| formula | space group | system | theory | remark | result |
|---|---|---|---|---|---|
| Si₃As₃N | P6₃/m | - | revTPSS | - | mean electron mass 0.29 m_e |
| 15R-SiC | R3m | neutral native carbon interstitial (Cᵢ), 40-atom cell | DFT (LDA) | doubtful: the moment doesn't fit the electron count, so bands are partly filled on this k-mesh | net spin moment of the cell 0.808 μB; largest spin moment on one atom 0.353 μB |